{"formula": "Ca4HfGe3O12", "sg": "#2", "xc": "PBEsol", "low-frequency dielectric constant": 22.5}
{"formula": "ZrCoNiSi2", "sg": "#119", "case": "+2% [001] uniaxial strain", "xc": "PET-OMat-S (machine-learned potential)", "volume [Å^3/atom]": 13.7}
{"formula": "BaCaPbBi", "sg": "Pmmm", "xc": "r2SCAN", "volume [Å^3/atom]": 34.8}
{"formula": "SrRu2As2", "sg": "I4/mmm", "xc": "SCAN", "electronic density of states near the Fermi level (within about 0.2 eV) [states/eV per atom]": 0.350}
{"formula": "Ge2Si3C3", "sg": "#156", "xc": "MS-PBEl", "volume [Å^3/atom]": 12.9}
{"formula": "NbPd2", "sg": "#71", "case": "(100)-plane biaxial strain: -1%", "xc": "PET-OMat-S (machine-learned potential)", "remark": "without LO-TO splitting", "highest optical phonon frequency at Γ [cm-1]": 194}
{"formula": "SrMg3SnN4", "sg": "#8", "case": "+2.25% biaxial (001) strain at constant perpendicular cell length", "xc": "PBEsol", "remark": "without LO-TO splitting", "highest optical phonon frequency at Γ [cm-1]": 672}
{"formula": "Y2ScInN4", "sg": "#139", "xc": "PBEsol", "lowest zone-center optical phonon frequency (negative if imaginary) [cm-1]": 101.2}
{"formula": "Li2CaSe2", "sg": "#164", "xc": "r2SCAN", "volume [Å^3/atom]": 21.2}
{"formula": "LuAlO3", "sg": "#26", "xc": "r2SCAN", "ρ [g/cm3]": 7.731, "⟨dNN⟩ [Å]": 1.896, "a-axis length [Å]": 3.371, "lattice parameter b [Å]": 5.736, "lattice parameter c [Å]": 5.552, "average Lu-site bond length (8 nearest neighbors) [Å]": 2.346, "experiment": "LuAlO3 (perovskite, Pnma): density = 8.34 g/cm³ (single crystal)"}
{"formula": "Bi3SbS4Br4", "sg": "P1", "case": "-1.2% biaxial strain in the (100) plane", "xc": "r2SCAN+D3(BJ)", "lowest zone-center optical phonon frequency (negative if imaginary) [cm-1]": 37.37}
{"formula": "MgAg2TiSe4", "sg": "I-4", "xc": "HISS", "volume [Å^3/atom]": 26.1}
{"formula": "W5Pt", "sg": "#65", "xc": "BEEF-vdW", "formation enthalpy [eV atom⁻¹]": 0.12}
{"formula": "Y3GaO6", "sg": "Cmc21", "case": "at 4 GPa", "xc": "r2SCAN", "remark": "without LO-TO splitting", "highest optical phonon frequency at Γ [cm-1]": 689}
{"formula": "ZrRu3O8", "sg": "#71", "xc": "r2SCAN", "ρ [g/cm3]": 6.550, "⟨dNN⟩ [Å]": 1.963, "a-axis length [Å]": 6.199, "lattice parameter b [Å]": 6.527, "lattice parameter c [Å]": 6.547, "average Zr-site bond length (6 nearest neighbors) [Å]": 2.083}
{"formula": "δ-AuSn", "sg": "P63/mmc", "xc": "HISS", "lowest zone-center optical phonon frequency (negative if imaginary) [cm-1]": 52.41}